Simulation summary

formula, symmetry, theory, remark, alloy formation enthalpy from the Pmn21 parent compounds ZrNbFe2P2 and ZrNbFe2As2 [meV/atom]
ZrNbFe2AsP, Pmn2_1, MS0, doubtful: it includes the strain energy of another functional's geometry, 8.004
Zr2Nb2Fe4As3P, Pm, MS0, doubtful: it includes the strain energy of another functional's geometry, 4.732